[PBEsol] NiAl3 (space group P21/m), (010) surface, 8.6 Å film (remark: doubtful): density of states within about 0.2 eV of the Fermi level = 0.346 states/eV per atom
[PBE] InTe (indium monotelluride) (space group P63/mmc), (10-10) surface, 3.7 Å film: work function = 4.14 eV
[PBEsol] Pb2TiSnO6 (space group I4mm), neutral oxygen interstitial (O_i), 30-atom cell (remark: doubtful): largest spin moment on one atom = 1.120 μB
[HSE06] BiSbS2I2 (space group Pmc21): calculated band gap = 2.20 eV
[SCAN] ScAl3 (scandium trialuminide) (space group P4/mmm), under -1.5% of biaxial strain in the (001) plane: density of states within about 0.4 eV of the Fermi level = 0.299 states/eV per atom
[SevenNet-0 (machine-learned potential)] Hf4ZrC5 (space group R-3m): bulk modulus = 252 GPa
[optB88-vdW] GaTe (gallium telluride) (space group R3m), sheet, 1 layer: electron affinity = 4.10 eV
[r2SCAN] CoIr (space group P4/mmm) (remark: doubtful): bulk modulus = 144 GPa